Simulation summary

[HSE06] monoclinic HfO2 (space group P2_1/c), complex formed by a tin-on-hafnium substitution and a tantalum-on-hafnium substitution (SnHf–TaHf), charge 0, spin 1/2, about C1 symmetry, nucleus: O with 3 Hf at 2.14 to 2.21 Å and 1 Sn at 2.21 Å, 2.21 Å from the atom with the most spin (remark: this charge is never the stable one): smallest-magnitude principal value of the ¹⁷O hyperfine tensor = -73.6 MHz, intermediate-magnitude principal value of the ¹⁷O hyperfine tensor = -73.9 MHz, principal component of A(¹⁷O) with the largest absolute value = -106 MHz, core spin-polarisation contribution to A_iso(¹⁷O) = 7.62 MHz
[HSE06] baddeleyite (ZrO2), complex formed by a silicon-on-zirconium substitution and an oxygen interstitial (Si(Zr)–O(i)), charge +1, spin 1/2, about C1 symmetry, nucleus: O with 1 O at 1.32 Å and 2 Zr at 2.24 to 2.55 Å, 1.32 Å from the atom with the most spin: smallest-magnitude principal value of the ¹⁷O hyperfine tensor = 32.0 MHz, intermediate-magnitude principal value of the ¹⁷O hyperfine tensor = 36.7 MHz, principal component of A(¹⁷O) with the largest absolute value = -156 MHz, core spin-polarisation contribution to A_iso(¹⁷O) = 51.1 MHz